Calculated properties

r2SCAN meta-GGA run on CaBiVO5 (Pbca) finished: hole Frohlich coupling = 6.12
r2SCAN meta-GGA run on Y3ONS2 (C2/m, #12) finished: hole Frohlich coupling = 2.22, hole polaron binding = 121 meV, hole polaron mass = 2.2 m_e
r2SCAN meta-GGA run on LaMg2ZnP3 (P63/mmc, #194) finished: hole Frohlich coupling = 0.966, hole polaron binding = 30 meV, hole polaron mass = 0.73 m_e
r2SCAN meta-GGA run on KMg(NH)(NH2) (Pnma, #62) finished: hole Frohlich coupling = 9.10
r2SCAN meta-GGA run on Ta2RuPtSn2 (I-42d) finished: hole Frohlich coupling = 0.400, hole polaron binding = 12 meV, hole polaron mass = 1.2 m_e
r2SCAN meta-GGA run on NaSi2O4(OH)·H2O (Fdd2, #43) finished: hole Frohlich coupling = 14.0
r2SCAN meta-GGA run on YBi2O4I (P4/mmm, #123) finished: hole Frohlich coupling = 2.94, hole polaron binding = 123 meV, hole polaron mass = 2.3 m_e
r2SCAN meta-GGA run on Al(TeO3)F (P21/c) finished: hole Frohlich coupling = 4.16, hole polaron binding = 312 meV
r²SCAN+rVV10 and r²SCAN run on Bi3B5O12 (Pnma) finished: hole Frohlich coupling = 6.12
r2SCAN meta-GGA run on InSb(P2O7)2 (Pna21, #33) finished: hole Frohlich coupling = 8.91
r2SCAN meta-GGA run on BaMgAsF (P4/nmm, #129) finished: hole Frohlich coupling = 3.37, hole polaron binding = 98 meV
r2SCAN meta-GGA run on ErBi2O4I (P4/mmm, #123) finished: hole Frohlich coupling = 2.92, hole polaron binding = 120 meV, hole polaron mass = 2.2 m_e
r²SCAN+rVV10 and r²SCAN run on Sr3P2S8 (R-3c, #167) finished: hole Frohlich coupling = 5.36, hole polaron binding = 139 meV
r2SCAN meta-GGA run on SrDy2O4 (Pnma, #62) finished: hole Frohlich coupling = 5.02, hole polaron binding = 335 meV
r²SCAN+rVV10 and r²SCAN run on BiIn3S4 (Cc) finished: hole Frohlich coupling = 1.25, hole polaron binding = 33 meV, hole polaron mass = 1.6 m_e
r²SCAN+rVV10 and r²SCAN run on WMoSe2S2 (P-3m1) finished: hole Frohlich coupling = 0.021, hole polaron binding = 0.80 meV, hole polaron mass = 0.87 m_e